Calculated properties

We ran DFT-PBE on ScGaAlN3 (space group P3m1) (+5.4% shear strain between [1-100] and [11-20]) and found that its directional harmonic mean hole mass ⟨1/mh*⟩⁻¹ is 0.601 mₑ, its energy relative to the unstrained structure is 14.34 meV/atom and its tangential stress is 8.540 GPa. When Ni3C (space group R-3c) is calculated with PW91, the ΔHf is 0.03 eV/atom. In the lab, Ni3C (hexagonal, R-3c) shows a formation enthalpy of 36 kJ/mol (298 K).